DFT results

formula & case & theory & remark & log D (base 10, D in cm²/s) for the +2 charge state at 100 °C & log D (base 10, D in cm²/s) for the +2 charge state at 200 °C & log D (base 10, D in cm²/s) for the +2 charge state at 300 °C & log D (base 10, D in cm²/s) for the +2 charge state at 400 °C \\
\hline
O vacancy in a-InGaZnO$_{4}$ (quench rate 3 K/ps) & 168-atom sample no. 4 & DD-PBE0 + transition-state theory with r2SCAN prefactors & a learned potential made the glass; not checked against measurements & -29.4 & -23.1 & -19.0 & -16.2 \\